| crystal | symmetry | method | density of electronic states g(E) within roughly 0.2 eV on either side of the Fermi level [states/eV per atom] |
|---|---|---|---|
| monoclinic Sn₃Se₄ | C2/m | r2SCAN+rVV10 | 0.382 |
| MoRu3Si2 | P4/mmm | r²SCAN | 0.367 |